1. H/Si(001)-(2×1) (fully covered apart from the reacting sites), band of the bend of SiH bonded to Cl and two Si (mixed with the wag of SiH2 bonded to two Si; the lower in wavenumber of 2 such; one mode per cell) at the reacting site before the step Cl* + H* → HCl(g) (with one atom from each of two neighbouring top atoms that aren't dimerised (SiH-Cl and SiH-H); each site atom also has an outer H), 2.4 nm² cell: rev-vdW-DF2 ν̃_harm 619 1/cm
2. amorphous SiO2 with a surface OH density of 4.1 nm⁻², band of the O-H stretch of hydrogen-bonded OH bonded to Si (the lower in wavenumber of 2 such; one mode per cell) at the reacting site before the step O-H* + SiMe2(NMe2)2 → O-SiMe(NMe2)2* + CH4, 1.5 nm² cell: DFT (PBEsol) (remark: such values missed their lab check in r2SCAN+rVV10; one small patch, and a learned potential made the glass) ν̃_harm 3166 1/cm